[HSE06] zinc-blende GeSi (space group F-43m), Sn on Ge's site, ordered model, neutral: Sn–Si distance to the 4 nearest Si neighbors = 2.53 angstrom, force constant k of the Sn–Si stretch (4 nearest Si atoms) = 8.2 eV/Å²